{"formula": "Li4BaSb2", "sg": "R-3m, rhombohedral", "xc": "r2SCAN+rVV10", "atomic volume [Å³ per atom]": 24.7}
{"formula": "AlGa2N2P", "sg": "Imm2, orthorhombic", "case": "+0.5% isotropic strain within the (010) plane", "xc": "PBEsol", "atomic volume [Å³ per atom]": 13.8}
{"formula": "Ti3HfSi2C6", "sg": "P3m1, trigonal", "case": "+0.8% uniaxial strain parallel to [11-20]", "xc": "PBEsol", "atomic volume [Å³ per atom]": 12.5}
{"formula": "Pb2C", "sg": "Fm-3m", "xc": "optB86b-vdW", "atomic volume [Å³ per atom]": 23.3}
{"formula": "Sc2InS", "sg": "R-3m", "xc": "AM05", "atomic volume [Å³ per atom]": 20.3}
{"formula": "AgAuGe4P4", "sg": "P2/c, monoclinic", "xc": "PET-OMat-S (machine-learned potential)", "atomic volume [Å³ per atom]": 20.3}
{"formula": "NbWMoSe6", "sg": "P3m1", "xc": "GFN1-xTB (tight binding)", "remark": "doubtful: it relaxed to a cell whose proportions differ from the given one's by over 8%", "atomic volume [Å³ per atom]": 18.6}
{"formula": "Mo2NbO6", "sg": "P4_2/mnm, tetragonal", "case": "+1.5% isotropic strain within the (100) plane", "xc": "r²SCAN", "atomic volume [Å³ per atom]": 11.5}